Cs3SrPb2Cl9 (space group P-3m1)
functional: DFT-PBEsol
m_h* (harmonic average over directions): 0.542 m0
highest zone-center phonon frequency of the computed cell: 267.7 cm-1

monoclinic In4Se3S (space group Cm, No. 8)
functional: PBE+D3(BJ)
m_h* (harmonic average over directions): 0.156 m0